RuCoSi4 [P4/mmm] by DFT-PBEsol → formation energy -0.45 eV atom⁻¹
NbO$_{8}$TaY$_{2}$ [C2] by LAK (remark: doubtful: it includes the strain energy of another functional's geometry) → formation energy -3.57 eV atom⁻¹
CdSe$_{2}$Zn [P3m1] by DFT (LDA) (remark: doubtful: it includes the strain energy of another functional's geometry) → formation energy -0.57 eV atom⁻¹
Al$_{10}$MoNb [R-3] by DFT-PBE (remark: doubtful: it includes the strain energy of another functional's geometry) → formation energy -0.24 eV atom⁻¹
AlBaLaO$_{6}$Ti [F-43m] by DFT-PBE → formation energy -3.17 eV atom⁻¹
ScAl3N4 [P-43m] by LAK → formation energy -1.54 eV atom⁻¹
Al$_{2}$MnNi [P4/mmm] by rVV10 (remark: doubtful: it includes the strain energy of another functional's geometry) → formation energy -0.46 eV atom⁻¹
MoP [P6$_{3}$/mmc] by DFT-PBE (remark: doubtful: it includes the strain energy of another functional's geometry) → formation energy -0.22 eV atom⁻¹